First-principles data

Y8P4Se3S in R-3m, No. 166; r2SCAN; average Bader volume per Y atom 15.4 Å³; average Bader volume per P atom 30.4 Å³; average Bader volume per Se atom 31.9 Å³; average Bader volume per S atom 29.4 Å³
La2Au3Ga4Al in P-4m2, No. 115; r2SCAN; enthalpy of formation -0.75 eV atom⁻¹